DFT results

A P dopant on a Te site (6-fold site) in rhombohedral InSbSTe₂ (space group R3m) (1 in 14) was studied in r2SCAN+D4 (remark: doubtful: the cells may differ in a second way, such as a distortion that only some of them made, so their differences needn't come from the stated change), where its calculated largest Eg near the Fermi energy equals 0.696 eV.
In experiments on MoSi2 (I4/mmm), the work function is 4.73 eV. A (0001)-oriented surface of C40 moly disilicide (11.0 Å film) was studied in GGA-PBEsol, where its work function equals 4.28 eV.
Within PBE+D3, monoclinic InGaAl₄N₆ (space group Cm) is found to have a calculated largest Eg near the Fermi energy of 2.300 eV and a calculated energy gap between occupied and unoccupied states of 2.300 eV.
Within GGA-PBE, a (100)-oriented surface of orthorhombic Li₂GeO₃ (lithium metagermanate) (space group Cmc2₁) (4.8 Å film) is found to have an IP of 6.04 eV.
SiGe3C2O4 (space group C2) was studied in optB88-vdW (remark: doubtful: it includes the strain energy of another functional's geometry), where its formation energy referenced to the I4̄m2 phases of Ge₂CO₂ and Si₂CO₂ equals -3.785 meV atom⁻¹.
hexagonal NaLi₂Sb (space group P6₃mc) was studied in MACE-MPA-0+D3(BJ) (machine-learned potential), where its volume equals 21.5 Å^3/atom.
A (100)-oriented surface of tetragonal AlSc₄N₅ (space group I4/m) (3.5 Å film) was studied in PET-OMat-S (machine-learned potential), where its surface energy per unit area equals 1.56 J/m².
As measured, ZnSe (P63mc) has a band gap of 2.8 eV (wurtzite, 0 K, direct). Within GGA-PBE, hexagonal zinc monoselenide is found to have a calculated lowest direct bandgap of 1.212 eV.